DFT results

With r²SCAN+rVV10, we obtain for LiRhSe2 [Pnnm] a mass per unit volume of 6.65 g/cm3, a cohesive energy of 3.95 eV/atom and a density of states at the Fermi level of 0.336 per eV per atom.
Calculations on Li3Zn2ScS5 [P3m1] with r2SCAN yield a mass per unit volume of 3.05 g/cm3 and a cohesive energy of 3.84 eV/atom.